## In4GaP2Sb3 [R3m], +2.4% biaxial strain in the (0001) plane, other dimensions held
PBE0-1/3 results
calculated band gap: 0.90 eV

## Hf2Mo [Cmcm], +1% uniaxial strain along [010]
MACE-MPA-0 (machine-learned potential) results
energy relative to the unstrained cell: 0.793 meV/atom
uniaxial stress, positive in tension: 1.305 GPa

## Cd2In3AlO8 [R-3m]
DFT (PBEsol) results
remark: doubtful
static permittivity: 11.3

## Zn2As2O7 [C2/c]
DD-RSH-CAM+SOC results
calculated smallest direct gap: 6.484 eV

## cinnabar (HgS) [P3221]
SCAN+rVV10 results
calculated band gap: 1.77 eV
measured: band gap 2.0 eV (red form)

## HfTiWPd [P4mm]
r2SCAN meta-GGA results
calculated band gap: 0.00 eV

## Cs2Se [Fm-3m]
DFT (PBEsol) results
remark: without LO-TO splitting
top optical phonon: 90 cm-1

## beta-WB [Cmcm], +2.4% uniaxial strain along [010], other dimensions held
DFT (PBEsol) results
remark: without LO-TO splitting
top optical phonon: 678 cm-1